{"formula": "zircon-type gadolinium vanadate", "case": "gap: HSE06, wavelength: 229, period: 92, width: 28, height: 138", "xc": "r2SCAN with the gap of HSE06, with independent particles", "film's refractive index n at 229 nm": 2.93, "film's extinction coefficient k at 229 nm": 0.67}
{"formula": "Gd2TiO5", "sg": "Pnma, orthorhombic", "case": "gap: HSE06, wavelength: 229, period: 92, width: 28, height: 138", "xc": "r2SCAN+U with the gap of HSE06, with independent particles", "film's refractive index n at 229 nm": 2.63, "film's extinction coefficient k at 229 nm": 0.16}